DFT results

m-ZrO₂, nearest-neighbor Sc_Zr–C_O pair, charge +1, spin 1, on the O site with 3 Zr at a mean 2.09 Å, about C1 symmetry, nucleus: Zr with 6 O at 2.10 to 2.23 Å and 1 C at 2.37 Å, 2.37 Å from the atom with the most spin; HSE (remark: the isotropic part is numerically unsure by about 3 MHz; the isotropic part lacks core polarization); isotropic ⁹¹Zr hyperfine coupling a: -35.8 MHz
ZrHfO₄ in Pc, monoclinic, S_O center, polar orthorhombic phase, Hf and Zr in alternate (001) planes, charge -1, spin 1/2, on the O site with 1 Hf and 2 Zr at a mean 2.11 Å, about C1 symmetry, nucleus: Zr with 7 O at 2.09 to 2.22 Å, 3.19 Å from the atom with the most spin; DD-PBE0 on HSE06 geometries (remark: hardly checked against measurements for such a metal; much of the isotropic part may be the PAW potential's error; the isotropic part is numerically unsure by about 3 MHz; the orbital term is left out, and may be large; the isotropic part lacks core polarization); isotropic ⁹¹Zr hyperfine coupling a: 37.1 MHz